A15 Mo₃Al / DFT (PBEsol) / volume 14.9 Å3/atom
Cr6CuPt (P-4m2), 2 + 2 superlattice / SevenNet-0 (machine-learned potential) / volume 12.1 Å3/atom